{"formula": "cleavage of the In-O bond in In(OH)2(H2O)-OSi(OH)3 (a model cluster for In silicate) by aqueous HCl", "case": "3 further explicit waters, etchant at 1 mol/L, its parts already together, a path on which the metal first binds the new group", "xc": "ωB97M-V/SMD//B3LYP-D4", "remark": "this method missed its lab check; includes the metal's uptake of water; the metal may hold too few waters; forms with a further bridge, which can be much lower, were left out", "electronic complexation energy (reactant complex minus separated reactants) [kJ mol⁻¹]": -150.4, "ΔE‡_el (separated reactants → TS1, In-Cl bond formation) [kJ mol⁻¹]": -131.6, "ΔEel(INT1, bond intact, new non-aqua ligand on the metal) vs. separated reactants [kJ mol⁻¹]": -168.8, "ΔE_elec of transition state TS2 (2-fold H transfer) vs. separated reactants [kJ mol⁻¹]": -125.9, "ΔEel of INT2 vs. separated reactants (scissile bond intact, new non-aqua ligand on the metal) [kJ mol⁻¹]": -147.7, "ΔE(TS3, In–O cleavage) relative to isolated reactants [kJ mol⁻¹]": -137.0}
{"formula": "dissociation of adsorbed H2 into 2 adsorbed H on Ir(211) precovered with 2.2 MeCp per nm²", "case": "1.82 nm² cell", "xc": "rev-vdW-DF2", "remark": "the barrier may be too high, as the path starts above the reactants' lowest state; the saddle is mainly another motion than the bond's breaking", "d(H–H) at the saddle point for the bond being cleaved [Å]": 0.78, "ν_imag of the transition state (magnitude, slab frozen) [1/cm]": 381, "Bader charge on the adsorbate in the transition state (net) [e]": 0.00, "change in forward activation energy on including zero-point energy [eV]": 0.00}
{"formula": "a-Si3N4 surface model with 4.3 NH2 sites and 4.3 NH sites per nm²", "case": "etch step (*N)3SiF + HF(g) + NH3(g) → (*N)2SiF2 + *NH + NH3(g) (HF breaking the Si-N back bond, with NH3 as the proton's relay), at the Si that starts bonded to F at 1.60, N at 1.73, N at 1.76 and N at 1.78 Å, whose 1.73 Å bond breaks, 1.16 nm² cell", "xc": "HSE06-D3(BJ)//r2SCAN+rVV10", "remark": "r2SCAN+rVV10 missed its lab check on barriers; a higher saddle may lie on the way; its edge-sharing tetrahedra may be unusually reactive; one patch of a glass that a learned potential made; one site of one small amorphous model; other bonds change too; the surface is metastable, as it has a lower form", "relative TS energy (separated reactants = 0) [eV]": -0.08}
{"formula": "MgO", "sg": "Fm-3m", "case": "Al on Mg's site next to a vacancy of Mg, charge +1, spin 1, about C2v symmetry, nucleus: Al with 6 O at 1.91 to 2.05 Å, part of the defect, 3.58 Å from the atom with the most spin", "xc": "HSE06", "remark": "the isotropic part lacks core polarization", "²⁷Al principal hyperfine constant Aii (smallest in magnitude) [MHz]": -0.46, "principal ²⁷Al hyperfine coupling of second-largest magnitude [MHz]": -0.95, "largest-magnitude principal value of the ²⁷Al hyperfine tensor [MHz]": -1.25}
{"formula": "HfZrO4", "sg": "Pc", "case": "Ta on Hf's site next to interstitial H, net spin 1 μB at charge +1 and 0 μB at charge 0, in a metastable form at charge +1", "xc": "r2SCAN + one-dimensional multiphonon theory with HSE06 coupling", "remark": "one charge is never the lowest (negative U); one vibration describes it poorly; from an extrapolated curve; other routes probably dominate; such values missed their lab check badly, and real capture can be far faster", "direct multiphonon-emission cross section for conduction-band electron capture at 300 K, q = +1 [cm²]": 2.1e-15}
{"formula": "baddeleyite-type HfO2", "case": "S-Ti pair (S_O–Ti_Hf), charge -1, spin 1/2, on the O site with 3 Hf at a mean 2.08 Å, about C1 symmetry, nucleus: Hf with 6 O at 2.04 to 2.29 Å and 1 S at 2.49 Å, 3.95 Å from the atom with the most spin", "xc": "HSE06", "remark": "hardly checked against measurements for such a metal; the isotropic part lacks core polarization", "isotropic component of the ¹⁷⁷Hf hyperfine tensor [MHz]": 8.39, "¹⁷⁷Hf anisotropic hyperfine parameter b (A∥ = a + 2b) [MHz]": 0.62}
{"formula": "CH2CHCHCH on Hf/N-terminated HfN(100)", "xc": "r2SCAN+rVV10//rev-vdW-DF2", "remark": "the same calculation in rev-vdW-DF2 missed its lab check", "formation energy referenced to gas-phase CH4 and H2 [eV]": 3.60}
{"formula": "gas-phase oxidative addition NbHCp2 + Si2H6 → NbH(SiH3)2Cp2", "xc": "ωB97X-D3(BJ)", "ΔS of reaction at 1 bar and 298 K [J/(mol K)]": -212.4, "zero-point energy difference (products minus reactants) [kJ mol⁻¹]": 17.0}
{"formula": "I-covered Au(100) at a coverage of 11.9 I atoms/nm², starting from the clean surface", "case": "1.34 nm² cell", "xc": "r2SCAN+rVV10", "remark": "a lower structure may exist; a rebuilt layer, which a real surface needn't reach; from a provisional projection", "mean ICOHP of the intact Au–Au back bonds before modification, for surface Au bonded to 2 I of the added atoms [eV]": -0.69, "final-state average ICOHP of the unbroken back bonds to Au of surface Au atoms having 2 added I neighbors [eV]": -0.68}
{"formula": "a shorted capacitor of polar (Pca21) HfO2 (111) between Ru(0001) electrodes", "case": "6 cation planes thick, hcp Ru strained to fit the film, abrupt single-domain model, polarization counted from cubic fluorite, polarized from bottom to top, with one O vacancy just under cation plane 2 from the bottom (by its place in the cubic fluorite), on a site that is fourfold in the bulk, one per 45 Å², neutral cell, planes counted from the interface that the polarization points away from", "xc": "r2SCAN+rVV10", "remark": "not checked against measurements", "N(EF) in cation plane 1 [per eV per cation]": 0.11, "N(EF) in cation plane 2 [per eV per cation]": 0.013, "N(EF) in cation plane 3 [per eV per cation]": 0.00068, "N(EF) in cation plane 4 [per eV per cation]": 0.00041, "N(EF) in cation plane 5 [per eV per cation]": 0.0073, "N(EF) in cation plane 6 [per eV per cation]": 0.15}
{"formula": "AlN(10-10), with one NH2 on each top Al and one H on each top N", "case": "band of the symmetric Si-C stretch of CH3 bonded to Si (the higher in wavenumber of 2 such; one mode per cell) at the reacting site after the step N-H* + SiMe3(NMe2) → N-SiMe3* + HNMe2, 0.9 nm² cell", "xc": "rev-vdW-DF2", "remark": "the product may have lower forms; less sure, as it couples to atoms that were held", "ω_harm [1/cm]": 625}
{"formula": "the first transition state in the aqueous cleavage of the Si-O bond of Si(OH)2-O in the ring Si(OH)2O(SiH2O)2 (a cluster model of strained SiO2) by OH⁻ with N(CH3)4⁺", "case": "3 further explicit waters, etchant at 1 mol/L, its parts already together, associative path; at this point: Si-O forms and 2 H transfers", "xc": "B3LYP-D4/C-PCM", "Si–O_LG distance (LG: leaving group) [Å]": 1.676, "absolute value of the imaginary frequency [1/cm]": 230, "bond-forming Si–O distance [Å]": 2.118, "forming bond–leaving group bond angle [°]": 84}
{"formula": "one Ga atom on suspended single-layer 1H-TaS2 with one O substituting for S on the upper side", "case": "where it lands from above, in a periodic sheet of 48 atoms", "xc": "rev-vdW-DF2", "work function Φ from the vacuum level on the atom's side [eV]": 5.68}
{"formula": "Ge3≡Ge• dangling bond near the GeO2/Ge(001) interface", "case": "0.9 Å into the Ge from interface 1, total charge 0, reaction: Ge-H → bare Ge + H in a nearby bond", "xc": "HISS", "remark": "one path at one site in one model; not checked against measurements", "activation energy of the forward reaction [eV]": 2.33, "reverse activation energy [eV]": 0.84, "reaction energy [eV]": 1.49}
{"formula": "zinc-blende GaAs", "sg": "F-43m, no. 216", "case": "N-vacancy pair (N_As–V_As), net spin 0 μB at charge +1 and 1 μB at charge 0", "xc": "r2SCAN", "remark": "one charge is never the lowest (negative U); the carrier changes its orbital on the way; such barriers missed their lab check, and real ones can be far lower", "Marcus barrier for electron capture in charge state +1 [eV]": 0.00, "classical activation energy for hole capture at charge 0, from the CC diagram [eV]": 0.01, "Marcus hole-capture barrier, q = 0 [eV]": 0.00}
{"formula": "the reaction cyclo[CH(SiI)CHCHCHCH]* → cyclo[CH(Si)CHCHCHCH]* + I* on Si-terminated C49-TiSi2(021) (axes a < c < b)", "xc": "r2SCAN+rVV10//rev-vdW-DF2", "remark": "not checked against measurements", "energy of reaction with all species adsorbed separately [eV]": -0.36}
{"formula": "clean Ru(0001)", "case": "ordered monolayer of the phosphonic acid C7H9O3P (R-PO(OH)2 → RPO3H* + ½ H2, R = benzyl), 3.17 molecules per nm², 1 per cell", "xc": "optB88-vdW on rev-vdW-DF2 geometries", "remark": "not checked against measurements; noisy by about 0.05 eV", "substrate work function before coating [eV]": 5.32}
{"formula": "Ge vacancy near the SiO2/strained Si0.75Ge0.25(110) interface (in-plane lattice parameter of Si)", "case": "6.5 Å into the Si0.75Ge0.25 from interface 2, at a site bonded to 1 Ge + 3 Si", "xc": "r2SCAN", "remark": "one site in one model; includes a wider rearrangement of the stack; the same calculation in HSE06 missed its lab check", "(0/-1) charge transition level above the VBM of Si0.75Ge0.25 [eV]": 0.26, "(-1/-2) charge transition level above the VBM of Si0.75Ge0.25 [eV]": 0.55}
{"formula": "β-Ga2O3", "case": "Ni incorporated on the Ga sublattice, octahedral Ga site, charge +1, no free-carrier scattering, 1e20 defects/cm³, axes b < c < a", "xc": "r2SCAN + T-matrix and Boltzmann transport", "remark": "this method missed its lab check on dopants that give free carriers; the defect's scattering is probably a little low; the change in the bonds probably reaches beyond the atoms calculated", "lattice thermal conductivity κ_lat in the [100] direction at 300 K [W m-1 K-1]": 13.6, "lattice thermal conductivity along the b axis at 300 K [W m-1 K-1]": 21.6, "lattice thermal conductivity perpendicular to the ab plane at 300 K [W m-1 K-1]": 17.4}
{"formula": "Rh(acac)3* → Rh(acac)2* + acac* step on rhodium (111) bearing 3.8 adsorbed CO per nm²", "case": "1.57 nm² cell, acac: acetylacetonate", "xc": "RPBE//rev-vdW-DF2", "remark": "DFT didn't follow the whole path; the reactant is unbound in this method, so this means little", "activation energy (Ea) relative to the adsorbed reactant state [eV]": 1.21}
{"formula": "[Cu(NH3)(H2O)5]³⁺(aq)", "case": "octahedral, triplet", "xc": "ωB97M-V/SMD//B3LYP-D4 with no outer waters", "Wiberg bond index (WBI) for Cu–N(ammonia)": 0.40, "lowest Cu–OH2 Wiberg bond index": 0.16, "max Wiberg BO for Cu–aqua bonds": 0.24}
{"formula": "Sn on Ga's site with added H near the interface of amorphous Al2O3 on β-Ga2O3(-201)", "case": "7.0 Å into the β-Ga2O3 from interface 1", "xc": "HISS", "remark": "one site in one model; its depth differs with its charge; not checked against measurements", "passivation reaction energy (negative if exothermic) exchanging atoms with H2 molecules (Fermi level at mid-gap of β-Ga2O3) [eV]": -0.53}
{"formula": "reactant complex of the gas-phase reaction Mo(MeCp)(CO)(NO) + Si(OH)(CH3)(OSiH3)2 → MoH(OSi(CH3)(OSiH3)2)(MeCp)(CO)(NO)", "case": "singlet; second reactant: a molecular model of a silanol beside a methyl; surface modeled: a low-k organosilicate", "xc": "PBE0-D3(BJ)//ωB97X-D3(BJ)", "remark": "not checked against measurements", "ΔH_298 with respect to the isolated reactants [kJ mol⁻¹]": -181.2}
{"formula": "trigonal LiNbO3", "case": "Re incorporated on the Li sublattice, with the pure elements as reservoirs", "xc": "HSE06", "remark": "an unsure finite-size correction; a hybrid suits this metal reservoir poorly; not checked against measurements", "defect formation energy of the +6 charge state for EF at the valence band edge [eV]": -13.50}